Simulation summary

Compound  Space group  System  Method  Result
ScSeF  C2/m, no. 12  +2.25% biaxial strain in the (001) plane  rVV10  elastic strain energy 6.494 meV/atom; half-trace of the in-plane stress tensor (compression negative) 2.510 GPa
Ra$_{2}$LaPO$_{6}$  Fm-3m, no. 225  -  DFT-HSE06  computed direct gap E$_{g}$,dir 6.026 eV
Ti$_{2}$Al$_{5}$Ag  Amm2, no. 38  -  LAK  density of states N(E) averaged over approximately E$_{F}$ ± 0.4 eV 0.416 states/eV per atom; spin polarisation of the electronic states near the Fermi level -0.12 %; highest spin magnetic moment among all atomic sites 0.358 Bohr magnetons
Ag2Hf2NbPO10  C2  -  DFT-r2SCAN  ε$_{∞}$ (isotropic average) 3.810; mean long-wavelength refractive index 1.952
Sn$_{3}$Ge$_{2}$C  I-4m2, no. 119  +2% uniaxial strain along [001]  DFT-PBEsol  lowest optical-branch frequency at the BZ center (negative for an imaginary mode) 44.47 cm^-1
NbRuMo$_{2}$  Imm2, no. 44  -  r2SCAN+SOC  volume per atom 15.7 A^3/atom
CoAlRuCu  I4/mmm, no. 139  -  DFT-HSE06  density of states N(E) averaged over approximately E$_{F}$ ± 0.4 eV 0.339 states/eV per atom; spin polarisation of the electronic states near the Fermi level 8.11 %; maximum phonon frequency at Γ (simulation cell) 332.3 cm^-1; highest spin magnetic moment among all atomic sites 1.988 Bohr magnetons
Pb$_{3}$SnS$_{4}$  R-3m, no. 166  at 2 GPa  DFT (LDA)  lowest optical-branch frequency at the BZ center (negative for an imaginary mode) 45.94 cm^-1